Computed values

## Ga2AlN3 in C222, No. 21
HSE results
energy relative to the C2221 ordering: 0.783 meV/atom

## aluminum arsenate (AlAsO4) in P1, No. 1
r²SCAN results
energy relative to the C2221 ordering: 170.3 meV/atom